{"formula": "Ru7Sr2B8", "sg": "P4_2/m", "xc": "DFT (r2SCAN)", "number of electrons in occupied 4d states per Ru atom": 7.3, "ruthenium 4d band centre (filled states only, Fermi level at zero) [eV]": -2.91, "number of electrons in occupied 2p states per B atom": 2.4, "boron 2p band centre (filled states only, Fermi level at zero) [eV]": -4.58}
{"formula": "Ni3AsS", "sg": "Pmc2_1", "xc": "DFT (r2SCAN)", "minimum Ni–S interatomic distance [Å]": 2.19, "minimum Ni–As interatomic distance [Å]": 2.28}